Simulation summary

Compound & Symmetry & Theory & Result & experimental value \\
\hline
Nd₃Si₂O₈Cl & C2/c & r²SCAN & electronic permittivity 3.53; ionic permittivity 8.78; refractive index 1.88; birefringence 0.038; reflectance below the gap 0.093; electronic polarisability 21.5 Å³ per formula unit & - \\
CsTa(PO₄)₂ & C2/m & HSE06 & electronic permittivity 2.67; refractive index 1.63; birefringence 0.072; reflectance below the gap 0.058; electronic polarisability 17.3 Å³ per formula unit & - \\
K₃NaW₂O₈ & C2/c & r²SCAN & electronic permittivity 2.59; ionic permittivity 4.57; refractive index 1.61; birefringence 0.025; reflectance below the gap 0.055; electronic polarisability 19.8 Å³ per formula unit & - \\
In₂Zr₃OF₁₂ & R-3m & r²SCAN & electronic permittivity 3.16; ionic permittivity 21.5; refractive index 1.78; birefringence 0.002; reflectance below the gap 0.078; electronic polarisability 25.7 Å³ per formula unit & - \\
SrYF5 & C2/c & HSE06 & electronic permittivity 2.30; refractive index 1.52; birefringence 0.021; reflectance below the gap 0.042; electronic polarisability 6.86 Å³ per formula unit & - \\
La₃MnAlS₇ & P6₃ & r2SCAN and HSE06 & electronic permittivity 6.09; ionic permittivity 12.3; refractive index 2.47; birefringence 0.004; reflectance below the gap 0.179; electronic polarisability 41.5 Å³ per formula unit & - \\
glauberite (sodium calcium sulfate) & - & r²SCAN & electronic permittivity 2.37; ionic permittivity 4.77; refractive index 1.54; birefringence 0.027; reflectance below the gap 0.045; electronic polarisability 12.3 Å³ per formula unit & refractive index = 1.535 (glauberite, single crystal, at 589 nm, optically anisotropic), size of the birefringence = 0.021 (glauberite, single crystal, at 589 nm) \\
Na₅Hf₂F₁₃ & C2/m & r²SCAN & electronic permittivity 2.02; ionic permittivity 4.33; refractive index 1.42; birefringence 0.009; reflectance below the gap 0.030; electronic polarisability 15.9 Å³ per formula unit & - \\
Li₆FeCl₈ & I4/mmm & r2SCAN+U and HSE06 & electronic permittivity 2.90; ionic permittivity 7.79; refractive index 1.70; birefringence 0.003; reflectance below the gap 0.067; electronic polarisability 24.9 Å³ per formula unit & - \\
thorium oxide sulfide (ThOS) & P4/nmm & r²SCAN & electronic permittivity 6.70; ionic permittivity 18.0; refractive index 2.59; birefringence 0.082; reflectance below the gap 0.196; electronic polarisability 8.37 Å³ per formula unit & - \\
FeAsTe & P2₁/c & r²SCAN & electronic permittivity 21.4; ionic permittivity 9.33; refractive index 4.62; birefringence 0.340; reflectance below the gap 0.415; electronic polarisability 11.2 Å³ per formula unit & - \\
Cs₂Sn(IO₃)₆ & R-3 & r²SCAN & electronic permittivity 3.62; ionic permittivity 6.35; refractive index 1.90; birefringence 0.025; reflectance below the gap 0.097; electronic polarisability 52.5 Å³ per formula unit & - \\
Sr₂YSbO₆ & Fm-3m & HSE06 & electronic permittivity 3.54; refractive index 1.88; birefringence 0.000; reflectance below the gap 0.094; electronic polarisability 15.7 Å³ per formula unit & - \\
dicalcium diborate (Ca₂B₂O₅) & P2₁2₁2₁ & r²SCAN & electronic permittivity 2.77; ionic permittivity 4.63; refractive index 1.66; birefringence 0.066; reflectance below the gap 0.062; electronic polarisability 9.56 Å³ per formula unit & - \\
SrTiN₂ & P4/nmm & HSE06 & electronic permittivity 6.43; refractive index 2.54; birefringence 0.072; reflectance below the gap 0.189; electronic polarisability 8.92 Å³ per formula unit & - \\
Ba2SrAs2 & P21/c & HSE06 & electronic permittivity 7.09; refractive index 2.66; birefringence 0.071; reflectance below the gap 0.206; electronic polarisability 29.8 Å³ per formula unit & - \\